First-principles data

Zn3CdMgSe5 [Imm2] | DFT-PBEsol | effective mass of electrons: 0.10 mₑ